DFT results

NO on Si-terminated Mo5Si3(110) by rev-vdW-DF2 -> ZPE change on adsorption 0.06 eV, net adsorbate charge (Bader partitioning of the electron density) -1.54 e, ΔΦ_ads at an area of 1.01 nm² per adsorbate 0.18 eV, ω_max of the adsorbate (harmonic) 812 cm-1
cyclic surface species cyclo[CH2CH2CH2CHCH] on the mixed aluminum/iridium-terminated IrAl(110) face by rev-vdW-DF2 -> ZPE change on adsorption 0.02 eV, net adsorbate charge (Bader partitioning of the electron density) -0.19 e, ΔΦ_ads at an area of 1.02 nm² per adsorbate -0.84 eV, ω_max of the adsorbate (harmonic) 3005 cm-1
Al(Me-amd)(C2H5)2 adsorbed on Al/Sc-terminated Al3Sc(111), Me-amd: N,N'-dimethylacetamidinate by rev-vdW-DF2 -> ZPE change on adsorption 0.04 eV, net adsorbate charge (Bader partitioning of the electron density) -0.67 e, ΔΦ_ads at an area of 2.03 nm² per adsorbate -0.64 eV, ω_max of the adsorbate (harmonic) 3085 cm-1
CH3CHO_ads on ruthenium (10-15) by rev-vdW-DF2 -> ZPE change on adsorption 0.01 eV, net adsorbate charge (Bader partitioning of the electron density) -0.42 e, ΔΦ_ads at an area of 1.35 nm² per adsorbate -0.27 eV, ω_max of the adsorbate (harmonic) 3055 cm-1
CH2CHNH2 adsorbed on Si-terminated NiSi2(111) by rev-vdW-DF2 -> ZPE change on adsorption 0.08 eV, net adsorbate charge (Bader partitioning of the electron density) -1.15 e, ΔΦ_ads at an area of 1.15 nm² per adsorbate -0.95 eV, ω_max of the adsorbate (harmonic) 3344 cm-1
HCN adsorbed on Si-terminated IrSi(011) (axes b < a < c) by rev-vdW-DF2 -> ZPE change on adsorption 0.08 eV, net adsorbate charge (Bader partitioning of the electron density) -0.85 e, ΔΦ_ads at an area of 1.57 nm² per adsorbate 0.15 eV, ω_max of the adsorbate (harmonic) 2911 cm-1
AlH(CH3)2 on Al-terminated RuAl(100) by rev-vdW-DF2 -> ZPE change on adsorption 0.07 eV, net adsorbate charge (Bader partitioning of the electron density) -0.36 e, ΔΦ_ads at an area of 1.07 nm² per adsorbate 0.14 eV, ω_max of the adsorbate (harmonic) 2992 cm-1
ZrI4 adsorbed on Si-terminated ZrSi2(021) (axes c < a < b) by rev-vdW-DF2 (remark: some starts fell apart, so it may be short-lived) -> ZPE change on adsorption 0.01 eV, net adsorbate charge (Bader partitioning of the electron density) -0.19 e, ΔΦ_ads at an area of 0.92 nm² per adsorbate 0.23 eV, ω_max of the adsorbate (harmonic) 206 cm-1
MoO2F2_ads on molybdenum (111) by rev-vdW-DF2 -> ZPE change on adsorption 0.01 eV, net adsorbate charge (Bader partitioning of the electron density) -2.17 e, ΔΦ_ads at an area of 1.2 nm² per adsorbate 0.41 eV, ω_max of the adsorbate (harmonic) 539 cm-1
C2H6 on Si-terminated NbSi2(10-12) by rev-vdW-DF2 -> ZPE change on adsorption 0.01 eV, net adsorbate charge (Bader partitioning of the electron density) -0.03 e, ΔΦ_ads at an area of 1.53 nm² per adsorbate -0.05 eV, ω_max of the adsorbate (harmonic) 3005 cm-1
surface-bound SiF4 on PtSi (011) in the b < a < c axis setting, Si-terminated by rev-vdW-DF2 -> ZPE change on adsorption 0.02 eV, net adsorbate charge (Bader partitioning of the electron density) -0.06 e, ΔΦ_ads at an area of 1.58 nm² per adsorbate -0.01 eV, ω_max of the adsorbate (harmonic) 981 cm-1
surface-bound SiFI3 on silicon-terminated tetragonal WSi2(112) by rev-vdW-DF2 -> ZPE change on adsorption 0.01 eV, net adsorbate charge (Bader partitioning of the electron density) 0.01 e, ΔΦ_ads at an area of 1.24 nm² per adsorbate -0.06 eV, ω_max of the adsorbate (harmonic) 853 cm-1
C2H4 adsorbed on Ir(211) by rev-vdW-DF2 -> ZPE change on adsorption 0.04 eV, net adsorbate charge (Bader partitioning of the electron density) -0.10 e, ΔΦ_ads at an area of 1.09 nm² per adsorbate -0.40 eV, ω_max of the adsorbate (harmonic) 3021 cm-1
AlFI2 adsorbed on Al/Ni-terminated NiAl(110) by rev-vdW-DF2 (remark: a bond is so stretched that an adsorbate may be little more than its pieces; some starts fell apart, so it may be short-lived) -> ZPE change on adsorption 0.01 eV, net adsorbate charge (Bader partitioning of the electron density) -0.21 e, ΔΦ_ads at an area of 0.94 nm² per adsorbate 0.06 eV, ω_max of the adsorbate (harmonic) 538 cm-1
CO on the Si-terminated (111) surface of C54-phase TiSi2 by rev-vdW-DF2 -> ZPE change on adsorption 0.07 eV, net adsorbate charge (Bader partitioning of the electron density) -0.44 e, ΔΦ_ads at an area of 1.36 nm² per adsorbate 0.15 eV, ω_max of the adsorbate (harmonic) 1894 cm-1
CH4 adsorbed on the Co/Si-terminated CoSi(100) surface by rev-vdW-DF2 -> ZPE change on adsorption 0.02 eV, net adsorbate charge (Bader partitioning of the electron density) 0.00 e, ΔΦ_ads at an area of 1.17 nm² per adsorbate -0.26 eV, ω_max of the adsorbate (harmonic) 3081 cm-1